With HSE06@PBE, we obtain for a sheet of WSSe (-1% biaxial strain in its plane) a calculated smallest direct gap of 2.258 eV.
Calculations on NbWO4 in Pmn21 with r²SCAN yield a formation energy of -2.39 eV per atom.
With HSE06, we obtain for CsTlF3 in Fm-3m a calculated band gap of 3.33 eV.
Calculations on Co3Sn2S2 in R-3m (-1% biaxial strain in the (0001) plane) with MACE-MPA-0 (machine-learned potential) yield an energy relative to the unstrained cell of 2.225 meV/atom and a mean in-plane stress, positive in tension of -2.345 GPa.